Simulation summary

rev-vdW-DF2 predicts that CH3O adsorbed on Mo(110) precovered with 1.7 PhEt per nm² (1.75 nm² cell, PhEt: ethylbenzene) (remark: the search may have missed a lower arrangement of the layer) has a q_Bader(ads) of -0.65 e, a ΔWF on adsorption of -0.15 eV and a highest unscaled harmonic adsorbate frequency ω_max of 2986 cm-1.
ωB97X-D3(BJ) predicts that the reactant complex of the gas-phase ligand exchange WF6 + AlI3 → WF5I + AlFI2 (singlet) has a d(W–F) for the bond broken by the reaction of 1.93 angstrom, a W–F Mayer BO (bond cleaved in the reaction) of 0.71, a d(Al–I) for the bond broken by the reaction of 2.45 angstrom, an Al–I Mayer BO (bond cleaved in the reaction) of 1.19, a W-I internuclear distance for the bond formed in going from reactants to products of 4.43 angstrom and a Mayer bond index of the W-I bond that the reaction creates of 0.03.
PBE0-D3(BJ) predicts that gaseous ReEt(CO)5 has an electric dipole moment of 0.32 D, an energy of the highest-lying occupied molecular orbital of -7.38 eV, a theoretical ε_LUMO − ε_HOMO of 5.61 eV, an E_ZPE of 283.5 kJ/mol, a standard-state entropy at 298 K of 525 J/(mol K) and a harmonic ν̃ of the most intense IR band of 2109 cm-1.
r²SCAN predicts that a boron–lithium defect pair (B_{Si}–Li_{i}) in α-quartz silica [P3_221] (charge 0, atom: B with 4 O at 1.44 to 1.52 Å and 1 Li at 2.42 Å, part of the defect) has a ground-state Bader charge of B of 2.42 e.
PBEsol on r²SCAN geometries gives Li migration by the vacancy mechanism in Ti2N [P42/mnm] (on Ti's site, paired with a vacancy of Ti, rich limits set by the pure elements or spontaneous vacancies, ignoring other compounds) (remark: the same calculation in r2SCAN missed its lab check; diffusion in real samples may be far faster) an activation energy for diffusion including vacancy formation in the titanium-rich limit of 6.13 eV and an activation energy for diffusion including vacancy formation in the nitrogen-rich limit of 3.92 eV.
rev-vdW-DF2//r²SCAN+rVV10 gives the etch step (*Ge)SiH3 + H(g) → *Ge• + SiH4(g) (H• breaking the last Si-Ge back bond, from the Si side; once the site has reacted with 2 H2) on Si0.5Ge0.5(100)-(2×1), with one H on each dimer atom (at a site where one Si atom starts bonded to H at 1.48, H at 1.48, H at 1.49, Ge at 2.39 Å, 1.22 nm² cell) (remark: not checked against measurements; one random arrangement of the alloy) a net reaction energy including product desorption, relative to the separated reactants of -1.76 eV.
PBEsol ΔSCF on r²SCAN geometries predicts that a fluorine–zinc defect pair (F_{O}–Zn_{In}) in cubic indium oxide (charge 0, on the In site with 6 O at 2.13 to 2.23 Å, atom: Zn with 5 O at 2.04 to 2.23 Å and 1 F at 2.61 Å, part of the defect) (remark: such values missed their lab check, which had only other elements) has a Zn 2p XPS chemical shift vs. Zn on the In site (q = -1) of 0.57 eV.
PBEsol gives substitutional beryllium on the aluminum site in α-alumina (q = -1, Be displaced from the lattice site after relaxation) a smallest eigenvalue of the on-site force-constant matrix of Be of 4.4 eV/Å², an intermediate principal value of the onsite force-constant tensor Φ_ii of the beryllium atom of 14.6 eV/Å² and an on-site spring constant k_max of beryllium in the direction of greatest stiffness of 14.6 eV/Å².
r²SCAN+rVV10//rev-vdW-DF2 gives cubic tetranickel nitride (remark: not checked against measurements) an E_form of 0.06 eV/atom.
r²SCAN ΔSCF on r²SCAN+rVV10 geometries gives a Ga atom (in C4H10Ga; bonded to 2 C, and to 2 N of the surface) of the adsorbed product of the step N-H* + GaEt3 → N-GaEt2* + C2H6 on β-Si3N4(0001) with 6.0 NH2 and 6.0 NH per nm² (coverage 0.67 per nm²) (remark: its lab check passed, but had no case like this; its calibration, in a metal, may not carry over; the product may have lower forms) a Ga 2p3/2 core-level binding energy (CLBE, from the surface's pre-adsorption vacuum level, aligned to one measured peak) of 1120.32 eV.
RPBE//rev-vdW-DF2 predicts that CH2N adsorbed on Al/Ir-terminated IrAl(110) (remark: the same calculation in rev-vdW-DF2 missed its lab check) has an E_f [CH4(g)/NH3(g)/H2(g) reference] of 1.90 eV.
HSE06 on r²SCAN geometries gives an O atom (neighbours Zn at 1.96 Å (which has 4 O), In at 2.16 Å (5 O), In at 2.31 Å (5 O), In at 2.38 Å (6 O); 2.37 Å from the defect) at an O vacancy (charge +2; the missing O was bonded to 4 In; nearest metals In at 2.0 Å, In at 2.1 Å, In at 2.3 Å, In at 2.6 Å and In at 3.4 Å) in In-Zn-O in the amorphous phase (In:Zn at. ratio 2:1) (remark: such values missed their lab check; a learned potential made the glass) a NQCC C_Q for ¹⁷O of -1.62 MHz and an asymmetry η_Q of the quadrupole coupling tensor of 0.55.
PBE0-D3(BJ)/SMD//B3LYP-D4 gives the aqueous cleavage of the Si-O bond of Si(OH)F2-OSiH3 (a cluster model of SiO2) by HF2⁻ (4 further explicit waters, etchant at 1 mol/L, associative path) (remark: this method missed its lab check) a ΔG‡ at 25 °C (maximum rise in G from the reactants or any prior on- or off-path minimum) of 34.1 kJ/mol and a log10 of the reaction rate per bond in 1/s from the Eyring equation at 25 °C with 1 M etchant of 6.8.
harmonic transition-state theory on rev-vdW-DF2 gives the elementary reaction *Al(Me-amd)(CH3)2 → *Al(Me-amd)(CH3) + *CH3 on NiAl(110) (Al/Ni termination) (Me-amd: N,N'-dimethylacetamidinate) (remark: this method missed its lab check on barriers) a log10(k_1/s⁻¹), forward step, T = 200 °C of 10.9, a log10(k_1/s⁻¹), forward step, T = 300 °C of 11.3, a log10(k_1/s⁻¹), forward step, T = 400 °C of 11.6, a log10(k_rev/s⁻¹) at 300 °C, per site at unit coverages of 10.1 and a reactive sticking coefficient at 300 °C (log10) of 0.0.
RPBE//r²SCAN+rVV10 gives an inhibitor layer of butanethiol (bound by BuSH → C4H9S* + ½ H2) on bare Ru(0001) (1.57 nm² cell) (remark: r2SCAN+rVV10 missed its lab check on layers' densities and losses) a reaction energy per added molecule from 0 to 0.6 per nm² of -1.40 eV, a reaction energy per added molecule from 0.6 to 1.3 per nm² of -1.32 eV, a reaction energy per added molecule from 1.3 to 1.9 per nm² of -1.09 eV, a reaction energy per added molecule from 1.9 to 2.5 per nm² of -1.02 eV, a reaction energy per added molecule from 2.5 to 3.8 per nm² of -0.96 eV and a reaction energy per added molecule from 3.8 to 4.4 per nm² of -0.89 eV.
rev-vdW-DF2 gives the decomposition of surface-bound HCOOH to surface-bound COOH and H on Rh(111) with 6.0 coadsorbed CO per nm² (surface cell area 1.01 nm²) (remark: this method missed its lab check on clean surfaces' barriers) an activation energy (E_a) relative to the adsorbed reactant state of 0.55 eV and an E_a of the reverse step, with the products adsorbed apart as the reference of 0.92 eV.